Within DFT (PBEsol), Sn₂AuPd₂(112̄0) surface (space group P3m1, no. 156) (film thickness 6.7 Å) (remark: doubtful) is found to have a density of states N(E) averaged over approximately EF ± 0.2 eV of 0.423 states/eV per atom.

Within DFT (PBEsol), Al₅Ni(001) surface (space group P2/m, no. 10) (film thickness 6.6 Å) is found to have a calculated electronic band gap of 0.00 eV.